{"compound": "borophosphosilicate glass with three B and two P to 14 Si (modelled as Si28B6P4O75)", "system": "reaction Si-O + H2S → Si-SH + H-O of one molecule with one Si-O bond, at one 1.66 Å bond picked for a low transition state, with the attacked Si bonded to 4 O, and the leaving O to 1 P and 1 Si at an angle of 123° to the bond, with the molecule beside it, before it reacts", "method": "r2SCAN+rVV10", "remark": "the glass is a bond-switching model; other bonds change too", "distance from the attacked Si to the leaving O [Å]": 1.66, "distance from the attacked Si to the molecule's S [Å]": 3.80, "distance from the molecule's S to the transferred H [Å]": 1.34, "distance from the leaving O to the transferred H [Å]": 3.32}
{"compound": "fluorinated silica glass (SiOF) at 7 at.% F (simulated as Si₃₆F₈O₆₈)", "system": "reaction Si-O + H2S → Si-SH + H-O of one molecule with one Si-O bond, at one 1.59 Å bond picked as typical, with the attacked Si bonded to 1 F and 3 O, and the leaving O to 2 Si at an angle of 153° to the bond, in the product", "method": "r2SCAN+rVV10", "remark": "the glass is a bond-switching model; the attacked bond doesn't fully break", "distance from the attacked Si to the leaving O [Å]": 1.81, "distance from the attacked Si to the molecule's S [Å]": 2.13, "distance from the molecule's S to the transferred H [Å]": 3.84, "distance from the leaving O to the transferred H [Å]": 0.98}
{"compound": "Si₃₂P₄O₇₄ supercell representing PSG with Si/P = 8", "system": "reaction Si-O + H2S → Si-SH + H-O of one molecule with one Si-O bond, product of attack on a representative 1.61 Å Si–O bond, attacked Si initially coordinated by 4 O, leaving O by 2 Si at 158° to that bond", "method": "r2SCAN+rVV10", "remark": "the glass is a bond-switching model", "distance from the attacked Si to the leaving O [Å]": 3.49, "distance from the attacked Si to the molecule's S [Å]": 2.09, "distance from the molecule's S to the transferred H [Å]": 3.19, "distance from the leaving O to the transferred H [Å]": 0.97}
{"compound": "Y₂Si₂O₇ in the amorphous state", "system": "reaction Si-O + HF → Si-F + H-O of one molecule with one Si-O bond, at the saddle point for breaking a typical 1.64 Å bond between the Si under attack (4 O neighbors) and the leaving O (2 Si neighbors, bond angle 134°)", "method": "r2SCAN+rVV10", "remark": "a learned potential made the glass; other bonds change too; leaves out any barrier to the bond's final parting", "distance from the attacked Si to the leaving O [Å]": 1.81, "distance from the attacked Si to the molecule's F [Å]": 2.45, "distance from the molecule's F to the transferred H [Å]": 1.48, "distance from the leaving O to the transferred H [Å]": 1.03}